DFT results

Formula, Case, Functional, Remark, Smallest-magnitude principal value of the ⁶⁹Ga hyperfine tensor [MHz], ⁶⁹Ga principal hyperfine coupling constant (second largest in magnitude) [MHz], Principal value of A(⁶⁹Ga) with the greatest magnitude [MHz]
β-gallium sesquioxide, "Ga-site Ti (Ti_Ga), charge 0, spin 1/2, on the Ga site with 6 O at a mean 2.00 Å, about Cs symmetry, nucleus: Ga with 4 O at 1.82 to 1.86 Å, 3.32 Å from the atom with the most spin, mean of 2 alike", HSE06, "rough, as it's sensitive to the k-mesh; the isotropic part lacks core polarization", 41.0, 41.6, 45.4
hexagonal gallium mononitride, "interstitial F atom next to Ga-site Mn (F_i–Mn_Ga), charge -1, spin 2, about Cs symmetry, nucleus: Ga with 4 N at 1.96 to 2.01 Å and 1 F at 2.04 Å, 3.15 Å from the atom with the most spin, mean of 2 alike", HSE06, the isotropic part lacks core polarization, 4.07, 4.10, 6.90